Calculations on CoNiPt2 [P4/mmm] with r2SCAN yield a G of 104 GPa and a modulus of elasticity in tension of 271 GPa.
With PBEsol, we obtain for ThRu3 [Cmcm] a G of 60 GPa and a modulus of elasticity in tension of 162 GPa.
Calculations on Co3Si7 [Im-3m] with r2SCAN yield a G of 121 GPa and a modulus of elasticity in tension of 299 GPa.
Calculations on Hf3Re2N [P4132] with r2SCAN yield a G of 86 GPa and a modulus of elasticity in tension of 230 GPa.
With r2SCAN, we obtain for Hf2TiO6 [No. 136] a G of 112 GPa and a modulus of elasticity in tension of 289 GPa.
With r2SCAN, we obtain for Sn5Ge [P42/n] a G of 24 GPa and a modulus of elasticity in tension of 62 GPa.
Calculations on Ge28Sb3 [No. 160] with r2SCAN+rVV10 yield a G of 42 GPa and a modulus of elasticity in tension of 104 GPa.
Calculations on Hf3Te2O12 [Ia-3d] with r2SCAN yield a G of 96 GPa and a modulus of elasticity in tension of 242 GPa.
With r2SCAN+U+rVV10, we obtain for Fe5O6 [No. 1] a G of 43 GPa and a modulus of elasticity in tension of 116 GPa.
Calculations on Mo3IrPtB3 [R3m] with r2SCAN yield a G of 74 GPa and a modulus of elasticity in tension of 201 GPa.
With r2SCAN, we obtain for Mo3Fe3SiP2 [No. 189] a G of 94 GPa and a modulus of elasticity in tension of 248 GPa.
With r2SCAN, we obtain for Ba2Sc8Ir5Cu3 [No. 139] a G of 23 GPa and a modulus of elasticity in tension of 55 GPa.
Calculations on SrNd2Ga2O7 [No. 63] with r2SCAN yield a G of 81 GPa and a modulus of elasticity in tension of 209 GPa.
With r2SCAN, we obtain for Be6BN4 [P-3m1] a G of 108 GPa and a modulus of elasticity in tension of 278 GPa.
With r2SCAN+rVV10, we obtain for Ga4SbAsP2 [I-4] a G of 48 GPa and a modulus of elasticity in tension of 120 GPa.
With r2SCAN, we obtain for La6Rh5 [Amm2] a G of 15 GPa and a modulus of elasticity in tension of 41 GPa.
Calculations on KCa8Cu7F32 [No. 65] with r2SCAN+U yield a G of 28 GPa and a modulus of elasticity in tension of 73 GPa.
Calculations on Au4GeAs7 [P1] with r2SCAN yield a G of 21 GPa and a modulus of elasticity in tension of 57 GPa.
With r2SCAN+D4, we obtain for W12Po2Se11S11 [No. 8] a G of 35 GPa and a modulus of elasticity in tension of 86 GPa.
As measured, CoAl (B2, Pm-3m) has a Young's modulus of 294 GPa. Calculations on cobalt aluminide [No. 74] with r2SCAN yield a G of 87 GPa and a modulus of elasticity in tension of 220 GPa.
Calculations on Sc6Hf4C8Bi [No. 10] with r2SCAN yield a G of 64 GPa and a modulus of elasticity in tension of 163 GPa.
Calculations on AlRhF6 [P21/c] with r2SCAN yield a G of 53 GPa and a modulus of elasticity in tension of 122 GPa.
With r2SCAN, we obtain for LaNiAl [No. 62] a G of 31 GPa and a modulus of elasticity in tension of 82 GPa.
Calculations on InGa3Te4 [No. 156] with r2SCAN+rVV10 yield a G of 16 GPa and a modulus of elasticity in tension of 39 GPa.